DFT results

When C$_{14}$H$_{24}$N$_{2}$O$_{16}$S$_{2}$ [P$\bar{1}$, no. 2] is calculated with r²SCAN+rVV10 shifted to the HSE06 gap, the direct optical absorption onset E$_{onset}$ at 1 μm⁻¹ is 4.26 eV, the calculated excess of the optical onset over the energy gap is 0.06 eV, the direct optical absorption onset E$_{onset}$ at 10 μm⁻¹ is 4.26 eV, the absorption coefficient at 589 nm from direct transitions is 0.00 per μm and the ideal PCE at 0.5 μm absorber thickness (direct transitions only) is 0.0 %.

We ran DFT-r2SCAN on NbV$_{2}$Pd$_{9}$ [P4/mmm, no. 123] and found that its slope of ln(magnetic moment) vs. ln(volume) is 0.88 and its inverse volume compressibility is 187 GPa.

We ran DFT-r2SCAN on Y$_{3}$Sc$_{4}$Pd$_{4}$ [Immm, no. 71] and found that its interband part of Im ε(ω) at a photon energy of 0.5 eV is 63, its interband part of Im ε(ω) at a photon energy of 0.75 eV is 35, its interband part of Im ε(ω) at a photon energy of 1 eV is 28, its interband part of Im ε(ω) at a photon energy of 1.25 eV is 26, its interband part of Im ε(ω) at a photon energy of 1.5 eV is 22 and its interband part of Im ε(ω) at a photon energy of 2 eV is 15.

We ran DFT-r2SCAN on Ba$_{4}$YIr$_{3}$O$_{12}$ [C2/m, no. 12] and found that its mass density is 7.98 g cm⁻³.

When Ca2InMoO6 [P21/c] is calculated with r²SCAN+U, the 5s orbital population per In atom (occupied states) is 0.5, the In 5s-band center vs. VBM (occupied states) is -6.62 eV, the 5p orbital population per In atom (occupied states) is 0.7, the In 5p-band center vs. VBM (occupied states) is -4.80 eV, the 4d orbital population per Mo atom (occupied states) is 3.5 and the Mo 4d-band center vs. VBM (occupied states) is -4.81 eV.

When ordered Zn$_{7}$Ga$_{0.5}$Al$_{0.5}$ [P4/mmm, no. 123] is calculated with DFT-r2SCAN, the unscreened Drude plasma energy is 10.60 eV, the lowest plasmon frequency is 12.56 eV, the −Re(ε)/Im(ε) at a wavelength of 633 nm is 7.9, the absorptance averaged over the solar spectrum in the opaque limit is 8 %, the VLT (10 nm film) is 25 % and the spectral width of the indefinite-permittivity range is 0.00 eV.

When Pb$_{15}$TiO$_{17}$ [Pmm2, no. 25] is calculated with r²SCAN+rVV10, the elastic constant C$_{44}$ is 25.6 GPa, the elastic constant C$_{55}$ is 24.3 GPa and the elastic constant C$_{66}$ is 64.4 GPa.

When Na$_{2}$HgSiS$_{4}$ [I$\bar{4}$, no. 82] is calculated with r²SCAN+rVV10, the ab-plane hole mass is 1.5 mₑ and the hole effective mass along [001] is 2.5 mₑ.

When Mg$_{2}$FeV$_{3}$O$_{11}$ [P$\bar{1}$, no. 2] is calculated with r²SCAN+U, the calculated band gap E$_{g}$ is 2.44 eV.

We ran DFT-r2SCAN on SrAg5Zn2 [Immm] and found that its ρλ figure of merit along the worst transport axis is 14.6 ×10⁻¹⁶ Ω m².

When Ba$_{3}$Pd$_{2}$Ag$_{3}$ [Cmcm, no. 63] is calculated with DFT-r2SCAN, the Drude plasma frequency is 2.50 eV, the root-mean-square Fermi velocity is 4.67 ×10⁵ m/s, the resistivity–mean free path product (ρλ) is 40.0 ×10⁻¹⁶ Ω m², the min. plasma freq. is 2.21 eV, the ω$_{p}$,max is 2.76 eV and the product of resistivity and electron mean free path along the most favourable axis is 34.8 ×10⁻¹⁶ Ω m².

When Rb$_{2}$Ba$_{3}$Cu$_{2}$Sb$_{2}$S$_{10}$ [C2/m, no. 12] is calculated with r²SCAN+rVV10, the calculated minimum vertical gap between the valence and conduction bands is 1.57 eV and the calculated E$_{g}$^SOC is 1.49 eV.